First-principles data

Calculations on trigonal Al₂NP [P3m1, trigonal] (+0.5% biaxial strain in the (0001) plane) with r²SCAN yield a relative change in the (0001) interplanar spacing of -0.314 %. Calculations on hexagonal BPt₂ [P6₃/mmc, hexagonal] (+2.25% biaxial strain in the (0001) plane) with r²SCAN yield a relative change in the (0001) interplanar spacing of -1.933 %. Calculations on hexagonal NaPRb₂ [P6₃/mmc, hexagonal] (-1.5% biaxial strain in the (0001) plane) with HSE06 yield a relative change in the (0001) interplanar spacing of 2.119 %. Calculations on trigonal Hg₃S₅Se₃Zn₅ [P3m1, trigonal] (-2.4% biaxial strain in the (0001) plane) with r²SCAN yield a relative change in the (0001) interplanar spacing of 1.730 %. Calculations on SrOs2O6 [P-31m] (+1% biaxial strain in the (0001) plane) with r²SCAN yield a relative change in the (0001) interplanar spacing of -1.419 %. With r²SCAN, we obtain for trigonal GeSi₂ [P-3m1, trigonal] (+3% biaxial strain in the (0001) plane) a relative change in the (0001) interplanar spacing of -0.999 %. Calculations on trigonal LaO₆PtSb [P312, trigonal] (+1.6% biaxial strain in the (0001) plane) with r²SCAN yield a relative change in the (0001) interplanar spacing of -2.024 %. Calculations on LiSrZnF6 [P312] (+1.5% biaxial strain in the (0001) plane) with r²SCAN yield a relative change in the (0001) interplanar spacing of -1.564 %.